Computed values

At the rev-vdW-DF2 level, the band of the bend of NH bonded to two Si (the higher in wavenumber of 2 such; one mode per cell) at the reacting site after the step Ru(dmbd)(CO)3 → Ru(dmbd)(CO)2* + CO (dmbd = 2,3-dimethylbutadiene) on β-Si3N4(0001) with NH2 and NH coverages of 6.0 and 6.0 nm⁻² (lateral cell size 1.5 nm²) (remark: such values missed their lab check in r2SCAN+rVV10; the product may have lower forms) shows an ω_harm of 1169 cm-1.
According to DFT-r2SCAN, S-site N in zincblende zinc sulfide (charge -1, Td symmetry, local vibrational mode: the 2nd highest of 2, mostly of atoms other than the defect's N, in a phonon gap) (remark: its lab check passed, but had no case like this) has a harmonic vibrational wavenumber of 237 cm-1 and a harmonic vibrational frequency (64-site supercell, single k-point) of 237 cm-1.
According to rev-vdW-DF2, the band of the bend of OH bonded to B (mixed with the symmetric B-O stretch of OH bonded to B; the 3rd highest in wavenumber of 3 such; one mode per cell) at the reacting site before the step B-O-H* + Hf(NMe2)4 → B-O-Hf(NMe2)3* + HNMe2 (earlier: BCl3 binds at O-H and loses Cl as HCl, then H2O replaces the grafted group's Cl with OH, releasing HCl (twice)) on alpha-cristobalite SiO2 (101) surface carrying 4.9 × 10¹⁴ single silanols/cm² (lateral cell size 1.6 nm²) (remark: such values missed their lab check in r2SCAN+rVV10) has an ω_harm of 967 cm-1.
According to RPBE at r2SCAN's lattice, Si-site Mg neighboring Si-site Ti in 4H-silicon carbide (4H polytype, charge 0, C1 symmetry, local vibrational mode: the highest of 4, mostly of atoms other than the defect's Mg, in a phonon gap) (remark: its lab check passed, but had no case like this; the ground state's spin is unsure) has a harmonic vibrational wavenumber of 672 cm-1.
At the r2SCAN+rVV10 level, the band of the torsion of CH3 bonded to Al (one mode per cell) at the reacting site after the step O-SiMe3* + Al2Me6 → O-Al2Me5* + SiMe4 (earlier: SiMe3(NMe2) binds at O-H and loses NMe2 as HNMe2) on (0001)-oriented α-Al2O3 with a hydroxylated surface (15.3 bridging OH sites/nm²) (lateral cell size 1.4 nm²) (remark: such values missed their lab check in r2SCAN+rVV10; the product may have lower forms; less sure, as it couples to atoms that were held) shows an ω_harm of 318 cm-1 and a ν̃_harm with H replaced by ²H of 271 cm-1.
According to HSE06 at r2SCAN's lattice, Hf-site Ta neighboring a H interstitial defect in HZO (space group Pc) (polar orthorhombic phase, Hf and Zr in alternate (001) planes, charge -1, C1 symmetry, local vibrational mode: the 2nd highest of 3) has a harmonic vibrational wavenumber of 1458 cm-1.
According to rev-vdW-DF2, the band of the Sn-H stretch of SnH bonded to three Si (one mode per cell) at the reacting site before the step H* + H* → H2(g) (at neighbouring atoms of two dimers in one row (Si-H and Sn-H)) on H-passivated Si(001)-2×1 (lateral cell size 2.4 nm²) has an ω_harm of 1784 cm-1.
At the RPBE at r2SCAN's lattice level, Ga-site Sn neighboring interstitial N in gallium nitride (charge 0, C1 but nearly Cs symmetry, local vibrational mode: the 2nd highest of 4) shows a harmonic vibrational wavenumber of 772 cm-1.
According to rev-vdW-DF2, the band of the scissor of CH2 bonded to C and N (mixed with the antisymmetric deformation of CH3 bonded to C; 2 modes per cell) at the reacting site before the step O-H* + O-SiH2(NEt2)* → (O)2SiH2* + HNEt2 (earlier: SiH2(NEt2)2 binds at O-H and loses NEt2 as HNEt2) on amorphous InGaZnO4 with 6.9 OH/nm² (lateral cell size 1.2 nm²) (remark: such values missed their lab check in r2SCAN+rVV10; one small patch, and a learned potential made the glass) has an intensity-weighted band centre (harmonic) of 1451 cm-1.
At the r2SCAN+rVV10 level, the band of the C-H stretch of CH2 bonded to C and two Ru (the lower in wavenumber of 2 such; 2 modes per cell) at the reacting site after the step Et* → CH2=CH2* + H* (earlier: Et is adsorbed alone) on pristine Ru(0001) (lateral cell size 1.0 nm²) (remark: such values missed their lab check in r2SCAN+rVV10; the product may have lower forms) shows an intensity-weighted band centre (harmonic) of 2495 cm-1, a fundamental frequency in the Morse oscillator model of 2363 cm-1 and a ν̃_harm with H replaced by ²H of 1832 cm-1.
At the DFT-r2SCAN level, B on Ga's site next to interstitial H in zinc-blende GaAs (space group F-43m) (charge +1, Cs symmetry, local vibrational mode: the highest of 6, mainly a stretch of As-H) (remark: the structure may be metastable in r2SCAN; rough, as the stretch pulls hard on its neighbours) shows a harmonic vibrational wavenumber of 2014 cm-1, a harmonic vibrational frequency (64-site supercell, single k-point) of 2044 cm-1 and a wavenumber ν̃ in the harmonic approximation for ²H on the defect's H site of 1432 cm-1.
At the DFT-r2SCAN level, P-site O neighboring P-site O in indium phosphide (charge 0, C2v symmetry, local vibrational mode: the 4th highest of 5, shared by the defect's O and O) shows a harmonic vibrational wavenumber of 366 cm-1 and a harmonic wavenumber ν̃ of the doubly ¹⁸O-labelled defect (both ¹⁶O replaced) of 348 cm-1.
At the r2SCAN+rVV10 level, a loss peak (mostly the O-H stretch of OH bonded to two Hf) in the infrared difference spectrum (after less before, reacting groups only, field normal to the surface, 20 cm-1 line width) of the step O-MoF5* + H2O → O-MoF4(OH)* + HF (earlier: MoF6 binds at O-H and loses F as HF) on hydroxylated monoclinic HfO2(-111), with 2.3 terminal OH and 2.3 bridging OH per nm² (1.3 nm² cell) (remark: such values missed their lab check in r2SCAN+rVV10; other bonds also changed, which the equation doesn't show; the product may have lower forms) shows an ω_harm of 3827 cm-1.
At the r2SCAN+rVV10 level, a gain peak (mostly the umbrella of CH3 bonded to Mo and Si) in the infrared difference spectrum (after less before, reacting groups only, field normal to the surface, 20 cm-1 line width) of the step SiMe3(NMe2) → SiMe3* + NMe2* on pristine Mo(110) (lateral cell size 1.1 nm²) (remark: such values missed their lab check in r2SCAN+rVV10; the product may have lower forms) shows an ω_harm of 1340 cm-1.